First-principles data

Q: What does r2SCAN meta-GGA give for the (111) face of Fe (Fm-3m) (9.8 Å thick) (remark: doubtful)?
A: The work function is 5.23 eV.
Measurements on Fe (bcc, Im-3m) find a work function of 4.81 eV (single crystal, (111) face, photoemission).

Task: estimate the DFT (PBE) result for the (001) face of Ti2MoSi6 (C222) (19.6 Å thick).
Answer: work function 3.73 eV

Q: What does DFT (PBEsol) give for the (100) face of Ti2PtNiSi2 (Pmn21) (5.6 Å thick)?
A: The work function is 4.56 eV.

Q: What does DFT (PBEsol) give for the (11-20) face of ZrTiNbN3 (P3m1) (6.2 Å thick)?
A: The work function is 3.10 eV.